Compound, System, Functional, Three-dimensional diffusion barrier [eV]
elemental silicon (Si), "interstitial silver (Ag_i) diffusion, charge state +1", r2SCAN meta-GGA, 0.36